{"compound": "La2Br3Cl3", "space_group": "P-6", "method": "an estimate of the light of Ce³⁺ (PBEsol ΔSCF and a learned potential's force constants)", "Ce(III) luminescence Stokes shift (est.) [eV]": 0.19, "estimated spectral width of each of the two luminescence bands of trivalent cerium at 300 K [meV]": 167}